First-principles data

| crystal | symmetry | case | functional | result |
|---|---|---|---|---|
| aluminum nitride (AlN) | No. 186 | ordered alloy with magnesium at a site fraction x = 1/8 on the aluminum sublattice, wurtzite structure, neutral Al7MgN8 cell of symmetry P3m1, in shear on (10-10) along [-12-10], other stresses relaxed | r2SCAN | Cauchy shear stress at 21% shear strain 14.9 GPa; Cauchy shear stress at 22.8% shear strain 14.8 GPa; Cauchy shear stress at 24.5% shear strain 14.1 GPa |
| silicon (Si) | No. 227 | ordered alloy with carbon at a site fraction x = 1/16 on the silicon sublattice, neutral Si15C cell of symmetry F-43m, in shear on (111) along [11-2], other stresses relaxed | RPBE | Cauchy shear stress at 21% shear strain 7.03 GPa; Cauchy shear stress at 24.5% shear strain 7.21 GPa; Cauchy shear stress at 28% shear strain 7.26 GPa; Cauchy shear stress at 31.5% shear strain 7.04 GPa |